Computed values

[r²SCAN] InGaZnO4 in the amorphous state, O atom (neighbours Ga at 1.89 Å (which has 4 O), Zn at 2.00 Å (4 O), Zn at 2.12 Å (4 O), Zn at 2.13 Å (4 O); 2.41 Å from the defect) at an O vacancy (charge 0; the missing O was bonded to 1 In and 3 Zn; nearest metals In at 1.5 Å, Zn at 2.0 Å, Zn at 2.1 Å, Zn at 2.2 Å and Ga at 3.9 Å) (remark: such values missed their lab check; a learned potential made the glass): ¹⁷O quadrupole coupling constant (C_Q) = 1.29 MHz, EFG asymmetry parameter η = 0.83
[LAK on r2SCAN geometries] amorphous In-Zn-O with In:Zn = 1:2, O atom (bonded to 1 In and 3 Zn; 2.94 Å from the defect) at an O vacancy holding one H (charge +1; as H on metal; the missing O was bonded to 3 In and 1 Zn; nearest metals Zn at 2.1 Å, In at 2.1 Å, In at 2.6 Å, In at 3.1 Å and In at 3.2 Å) (remark: such values missed their lab check; a learned potential made the glass): ¹⁷O quadrupole coupling constant (C_Q) = 0.89 MHz
[LAK on r2SCAN geometries] amorphous In-Ga oxide (In:Ga = 1:5), O atom (of a hydroxyl; neighbours Ga at 2.00 Å (which has 4 O), In at 2.05 Å (6 O); H at 0.979 Å; 0.98 Å from the defect) at interstitial H (charge -1; as a hydroxyl; nearest metals Ga at 2.5 Å, In at 2.6 Å, Ga at 2.7 Å, Ga at 3.0 Å and Ga at 3.1 Å) (remark: such values missed their lab check; a learned potential made the glass; metals trap two of the electrons, and in HSE06 such forms are almost never as stable as charge +1; the sign means little, as η is near 1): ¹⁷O quadrupole coupling constant (C_Q) = -6.35 MHz, EFG asymmetry parameter η = 0.87
[r²SCAN] amorphous In-Ga-O with In:Ga = 1:2, O atom (bonded to 1 In and 2 Ga; 3.01 Å from the defect) at interstitial H (charge -1; as H on metal; nearest metals Ga at 1.5 Å, Ga at 2.1 Å, In at 2.8 Å, Ga at 2.8 Å and In at 2.9 Å) (remark: such values missed their lab check; a learned potential made the glass; usually not the lowest form at this charge): ¹⁷O quadrupole coupling constant (C_Q) = 5.22 MHz, EFG asymmetry parameter η = 0.69